We ran DFT-LDA on Al<sub>4</sub>PAs<sub>2</sub>Sb in No. 111 and found that its elastic constant C13 is 55.35 GPa, its elastic constant C33 is 109.0 GPa, its elastic constant C44 is 50.57 GPa, its Poisson's ratio (Hill average) is 0.273, its Vickers hardness (empirical estimate) is 5.901 GPa and its longitudinal speed of sound in a polycrystal is 5.835 km/s.
We ran r2SCAN meta-GGA on InAsS4 in I-4 and found that its calculated smallest direct gap is 2.681 eV.
When Sc<sub>2</sub>Au<sub>3</sub>Cu in No. 99 is calculated with r2SCAN meta-GGA, the lattice constant a is 3.490 Å, the lattice constant c is 8.628 Å, the density is 11.76 g/cm³, the mean distance to the nearest neighbour is 2.784 Å and the mean distance from Cu to its 10 nearest neighbours is 2.820 Å.
When Au<sub>2</sub>InAlS<sub>2</sub>Se<sub>2</sub> in No. 5 is calculated with r2SCAN meta-GGA, the energy of formation is -0.55 eV/atom.